First-principles data

At the MACE-MPA-0 (machine-learned potential) level, Co3Pt in I4/mmm shows a bulk modulus of 221 GPa.

According to PET-OMat-S (machine-learned potential), Pb3Fe2O4Cl2 in I4/mmm has a bulk modulus of 50 GPa.

According to MACE-MPA-0 (machine-learned potential), TaMo6Cr in Cm has a bulk modulus of 294 GPa.

At the SevenNet-l3i5 (machine-learned potential) level, Sr4Al2C in #141 shows a bulk modulus of 34 GPa.

According to PET-OMat-S+D3(BJ) (machine-learned potential), MgAgScSe3 in Cm has a bulk modulus of 51 GPa.

At the PBEsol level, Mn3FePd4 in #123 (remark: not the ground state) shows a bulk modulus of 163 GPa.

According to SevenNet-l3i5 (machine-learned potential), CoNi3 in #59 has a bulk modulus of 218 GPa.

At the optPBE-vdW level, TiPtSi in #186 shows a bulk modulus of 156 GPa.

According to PBEsol, Mg2SbP3 in #36 has a bulk modulus of 56 GPa.

At the MACE-MPA-0 (machine-learned potential) level, CoRh in #129 shows a bulk modulus of 233 GPa.

According to PBEsol, W2FePt9 in #123 has a bulk modulus of 284 GPa.

According to HSE06+D3, SbSeCl in P63mc has a bulk modulus of 19 GPa.

According to PET-OMat-S (machine-learned potential), W2Pt4Ni3 in #12 has a bulk modulus of 254 GPa.

According to vdW-DF-cx, Sc2HfPd in #123 has a bulk modulus of 99 GPa.

According to r²SCAN, LiCuSe in #194 has a bulk modulus of 49 GPa.

At the PET-OMat-S (machine-learned potential) level, BeHg4Se5 in I-4 shows a bulk modulus of 46 GPa.

According to PBEsol, WPdNi2Ge2 in #99 has a bulk modulus of 209 GPa.

According to SevenNet-0+D3(BJ) (machine-learned potential), InBiSb2S3Te3 in #8 (Cm order with 100% unlike pairs) has a bulk modulus of 32 GPa.

At the rev-vdW-DF2 level, CO2 in Pa-3 shows a bulk modulus of 10 GPa. In experiments on CO2 (Pa-3), the bulk modulus is 6.1 GPa (I).

At the r²SCAN level, InScN2 in #164 shows a bulk modulus of 160 GPa.

At the r²SCAN level, Mg3Ni2In2 in R-3m shows a bulk modulus of 75 GPa.

According to PBEsol, Rb2GeBr4 in #139 has a bulk modulus of 19 GPa.

According to PBEsol, Sc2InSe4Cl in #12 has a bulk modulus of 71 GPa.

According to PBEsol, YRu in #194 has a bulk modulus of 108 GPa.